Simulation summary

With PBEsol, we obtain for Ti3Ni3GeSi2 (space group P-62m) (at the lattice parameters of Ti3Pt3GeSi2) a density of states within about 0.2 eV of the Fermi energy of 0.657 states/eV per atom.
With PET-MAD-S 1.6 (machine-learned potential), we obtain for Ta2Nb3N5 (space group P-6m2) a C44 of 210.6 GPa.
With r2SCAN, we obtain for TaW2Mo3C6 (space group P3m1) (+0.75% equibiaxial strain in (0001)) a mean atomic volume of 10.7 Å3/atom.
Calculations on montroydite (mercury(II) oxide) (space group Pnma) with PBE yield a calculated direct band gap of 1.492 eV.
With r2SCAN, we obtain for Hf3SiO8 (space group Immm) (-0.75% equibiaxial strain in (100)) a maximum distance from Si to its first-shell neighbors of 1.898 Å and an out-of-plane strain normal to (100) of 0.447 %.
Calculations on wurtzite magnesium selenide (shear strain of +5.4% between the [0001] and [11-20] directions) with LDA yield a harmonic mean of the directional hole effective masses of 0.451 m0.
Calculations on FePt (space group R-3m) with LDA (VWN) yield a density of states within about 0.2 eV of the Fermi energy of 0.800 states/eV per atom, a mean carrier speed at the Fermi energy of 4.270 10⁵ m/s, a near-EF spin polarization of -46.13 % and a largest single-site spin moment (m_max) of 2.832 Bohr magnetons. As measured, FePt (chemically ordered) has an ordered moment of 2.8 μB (for Fe, neutron diffraction).
Calculations on Er2V3Sn5 (space group Cmc21) with PBE yield an a-axis length of 4.344 Å, a b of 27.22 Å and a unit-cell edge length c of 7.622 Å.